Sr2RhIrSn4 (space group Amm2, No. 38) | r2SCAN meta-GGA | average Bader volume of Sr: 19.5 Å^3 | average Bader volume of Rh: 23.4 Å^3 | average Bader volume of Ir: 26.5 Å^3 | average Bader volume of Sn: 26.6 Å^3
Hf5Ti2In5 (space group C2/m, No. 12) | r2SCAN meta-GGA | average Bader volume of Hf: 19.6 Å^3 | average Bader volume of Ti: 14.3 Å^3 | average Bader volume of In: 24.9 Å^3
As2Se2Cl (space group P-1, No. 2) | r²SCAN+rVV10 | average Bader volume of As: 24.3 Å^3 | average Bader volume of Se: 31.5 Å^3 | average Bader volume of Cl: 33.6 Å^3
CsPaBr6 (space group R-3m, No. 166) | r²SCAN+rVV10 | average Bader volume of Cs: 44.9 Å^3 | average Bader volume of Pa: 18.8 Å^3 | average Bader volume of Br: 41.2 Å^3